Calculated properties

- wurtzite Al$_{0.67}$Sc$_{0.33}$N with hafnium substituted on 18.8% of cation sites and a compensating cation-vacancy concentration of 6.25% of cation sites, stress-free, one quasi-random Al20Sc16Hf9N48 cell, single domain: r²SCAN+rVV10 (remark: this method missed its lab check) d33 138.3 pm/V, d31 -46.2 pm/V, d15 -0.3 pm/V, film piezoelectric modulus d33,f under substrate clamping, along c 40.31 pm/V
- Al–Si co-doped polar o-phase ZrO$_2$ (Pca2_1) with Al on 12.5% and Si on 6.25% of cation sites, compensated by vacancies on 3.12% of O sites, stress-free, one quasi-random Zr26Al4Si2O62 cell, single domain, axis 1 the long one and 3 along the polarization as counted from fluorite: DFT (r2SCAN) (remark: not checked against measurements; the polar phase is strongly distorted; uncertain, as one strain is very soft) d33 -2.2 pm/V, d31 -0.4 pm/V, d32 -4.2 pm/V, d15 -31.8 pm/V, d24 19.2 pm/V
- AlN (wurtzite), B content 25% of all cation sites, B in alternate (0001) layers only, stress-free, Al36B12N48 cell, single domain: DFT (PBEsol) (remark: the same calculation in r2SCAN+rVV10 missed its lab check) d33 5.3 pm/V, d31 -2.2 pm/V, d15 -2.6 pm/V, film piezoelectric modulus d33,f under substrate clamping, along c 3.99 pm/V
- wurtzite Al0.75Sc0.25N with Ga on 16.7% of the cation sites, stress-free, one quasi-random Al28Sc12Ga8N48 cell, single domain: hybrid DFT (HSE06) (remark: the same calculation in r2SCAN+rVV10 missed its lab check) d33 12.4 pm/V, d31 -4.7 pm/V, d15 -2.7 pm/V, film piezoelectric modulus d33,f under substrate clamping, along c 7.81 pm/V
- wurtzite GaN with Zn on 6.25% of the cation sites and Mo on 2.08% of the cation sites, stress-free, one quasi-random Ga44Zn3MoN48 cell, single domain: DFT (r2SCAN) (remark: the same calculation in r2SCAN+rVV10 missed its lab check) d33 2.6 pm/V, d31 -1.4 pm/V, d15 -2.8 pm/V, film piezoelectric modulus d33,f under substrate clamping, along c 1.89 pm/V
- wurtzite AlN with La on 8.33% of the cation sites, stress-free, one quasi-random Al44La4N48 cell, single domain: DFT (r2SCAN) (remark: the same calculation in r2SCAN+rVV10 missed its lab check) d33 5.9 pm/V, d31 -2.5 pm/V, d15 -4.3 pm/V, film piezoelectric modulus d33,f under substrate clamping, along c 4.31 pm/V
- Zn/Ti co-substituted wurtzite AlN with cation-site fractions of 25% Zn and 25% Ti, stress-free, one quasi-random Al24Zn12Ti12N48 cell, single domain: hybrid DFT (HSE06) (remark: the same calculation in r2SCAN+rVV10 missed its lab check) d33 8.8 pm/V, d31 -3.4 pm/V, d15 -2.0 pm/V, film piezoelectric modulus d33,f under substrate clamping, along c 5.69 pm/V
- Mg/Si co-substituted wurtzite GaN with cation-site fractions of 25% Mg and 25% Si, stress-free, one quasi-random Ga24Mg12Si12N48 cell, single domain: DFT (PBEsol) (remark: the same calculation in r2SCAN+rVV10 missed its lab check) d33 4.5 pm/V, d31 -2.1 pm/V, d15 -3.2 pm/V, film piezoelectric modulus d33,f under substrate clamping, along c 3.34 pm/V
- Ga/Y co-substituted wurtzite AlN with cation-site fractions of 16.7% Ga and 16.7% Y, stress-free, one quasi-random Al32Ga8Y8N48 cell, single domain: DFT (r2SCAN) (remark: the same calculation in r2SCAN+rVV10 missed its lab check) d33 8.2 pm/V, d31 -3.5 pm/V, d15 -4.1 pm/V, film piezoelectric modulus d33,f under substrate clamping, along c 5.52 pm/V
- Pca2_1 HfO$_2$:Mo with 12.5% Mo and 6.25% charge-compensating vacancies, both on the cation sublattice, stress-free, one quasi-random Hf26Mo4O64 cell, single domain, axis 1 the long one and 3 along the polarization as counted from fluorite: r²SCAN+rVV10 (remark: not checked against measurements; uncertain, as one strain is very soft; functionals disagree widely) d33 -3.0 pm/V
- wurtzite GaN with Ca on 4.17% of the cation sites and Nb on 2.08% of the cation sites, stress-free, one quasi-random Ga45Ca2NbN48 cell, single domain: r²SCAN+rVV10 (remark: this method missed its lab check) d33 3.4 pm/V, d31 -1.7 pm/V, d15 -3.5 pm/V, film piezoelectric modulus d33,f under substrate clamping, along c 2.44 pm/V
- Ca/Si co-substituted wurtzite GaN with cation-site fractions of 16.7% Ca and 16.7% Si, stress-free, one quasi-random Ga32Ca8Si8N48 cell, single domain: DFT (PBEsol) (remark: the same calculation in r2SCAN+rVV10 missed its lab check; functionals disagree widely) d33 4.4 pm/V, film piezoelectric modulus d33,f under substrate clamping, along c 2.80 pm/V